| Crystal | Space group | System | Functional | Remark | Result |
|---|---|---|---|---|---|
| SrCa2Ir | Cmcm | V_Ir^0, 24-atom simulation cell | HSE06 | - | mean density of states in a window of roughly ±0.4 eV centred on EF 0.487 states/eV per atom |
| Zr2Si | I4/mcm | Ti_Zr, 1 in every 16 substituted | r2SCAN | - | lattice constant a 6.602 Å; lattice parameter c 5.277 Å; average distance from the dopant site to its 15 nearest neighbors 3.182 Å; relative change in volume per atom -1.191 % |
| LiCdPSe4 | I-4 | Zn_Li, 1 in every 5 substituted | optB88-vdW | doubtful: it includes the strain energy of another functional's geometry | substitution energy 2.14 eV |
| YHf4Ru5 | P4/mmm | - | HSE06 | - | mean density of states in a window of roughly ±0.2 eV centred on EF 0.178 states/eV per atom |
| YRu2CP | Cmcm | - | HSE06 | doubtful: it includes the strain energy of another functional's geometry | ΔEf -0.85 eV per atom |
| Hf2Ti2VN5 | R-3m | - | PBEsol | - | incompressibility 293 GPa |
| Hf2CoNi | P4/mmm | Ti_Hf, 1 in every 16 substituted | BEEF-vdW | doubtful: it includes the strain energy of another functional's geometry | substitution energy 0.22 eV |
| Mg2V2O7 (110) surface | C2/m | 10.1 Å thick | HISS | doubtful: it includes the strain energy of another functional's geometry | surface energy per unit area 0.55 J m-2 |